When a-Ta2O5-Nb2O5-TiO2-SiO2 (molar ratio 30.8:23.1:35.4:10.8) is calculated with r2SCAN with HSE06's shift (remark: a learned potential made the glass), the calculated Tauc gap energy ET is 4.18 eV and the refractive index at 633 nm is 2.173. We ran r2SCAN with HSE06's shift on a-Al2O3-ZrO2-TiO2 (molar ratio 61.3:30.6:8.1) (remark: a learned potential made the glass) and found that its calculated Tauc gap energy ET is 4.39 eV and its refractive index at 633 nm is 1.832.